Within r2SCAN+rVV10, TeSe (P1) (at 300 K) is found to have a median group velocity of heat-carrying phonons along the direction of lowest thermal conductivity of 0.92 km s⁻¹ and a median relaxation time of heat-carrying phonons along the lowest-κ direction of 10 ps.

ScSiTe3 (No. 162) (for T = 600 K) was studied in r2SCAN+rVV10, where its median group velocity of heat-carrying phonons along the direction of highest thermal conductivity equals 1.7 km s⁻¹ and its median τph (heat carriers, highest-κ direction) equals 13 ps.

ErZnAsO (No. 129) (for T = 300 K) was studied in r2SCAN meta-GGA, where its median group velocity of heat-carrying phonons along the direction of lowest thermal conductivity equals 2.1 km s⁻¹ and its median relaxation time of heat-carrying phonons along the lowest-κ direction equals 35 ps.

Sr2AlSbTe5 (No. 36) (for T = 300 K) was studied in r2SCAN+rVV10, where its median group velocity of heat-carrying phonons along the direction of lowest thermal conductivity equals 1.1 km s⁻¹ and its median relaxation time of heat-carrying phonons along the lowest-κ direction equals 12 ps.